Computed values

DFT-HSE06 run on antifluorite Mg₂Si, (311) slab, 22.9 Å thick film finished: calculated band gap = 0.44 eV [expt.: bulk Mg2Si (antifluorite, Fm-3m): band gap = 0.78 eV (indirect, extrapolated to 0 K, electrical measurements)]
HSEsol run on GeSbSe in No. 12 finished: calculated band gap = 0.57 eV
DFT-HSE06 run on AlB2-type MgB₂ in No. 191, (101̄1) slab, 12.7 Å thick film finished: calculated band gap = 0.00 eV [expt.: bulk MgB2 (P6/mmm): band gap = 0 eV (a metal, no gap)]
DFT-HSE06 run on In₆Ti₅ in No. 71, (001) slab, 6.6 Å thick film finished: calculated band gap = 0.00 eV